Computed values

Formula	Case	Method	Remark	Result
dimerized Si(100) slab (2×1 reconstruction, one terminal H per dimer atom)	band of the Si-H stretch of SiH bonded to three Si (the highest in wavenumber of 3 such; one mode per cell) at the reacting site after the step Si-H* + Ir(acac)3 → Si-Ir(acac)2* + Hacac, 1.2 nm² surface cell	rev-vdW-DF2	the product may have lower forms	mean length of the stretching bonds 1.491 Å
Σ99 (771)[1-10] symmetric tilt grain boundary in fcc Cu	uniaxial tension normal to the boundary at 0 K, in-plane lattice fixed, 66-site bicrystal, narrowest width 2.5 Å, boundary spacing 12 Å, 450 eV plane-wave cutoff, strain relative to the clean bicrystal's length	r2SCAN	a lower structure of the boundary exists; not fully relaxed	radius of the largest void, to the nearest nucleus (at 27% strain) 4.1 Å; largest lateral slip between neighbouring atoms (at 27% strain) 3.1 Å